Calculated properties

formula & space group & system & theory & energy of formation [eV/atom] \\
\hline
TiSe$_{3}$ & P2$_{1}$/m, no. 11 & - & r2SCAN+rVV10 & -1.0 \\
Na$_{2}$Au$_{3}$Si$_{4}$O$_{8}$ & P6/mmm, no. 191 & - & r2SCAN & -2.2 \\
ordered K$_{2}$Hg$_{0.75}$Cd$_{0.25}$Te & P4mm, no. 99 & spin-unpolarized & r2SCAN+rVV10 & -0.9 \\
Hf$_{2}$ReRh & P4/mmm, no. 123 & - & r2SCAN & -0.8 \\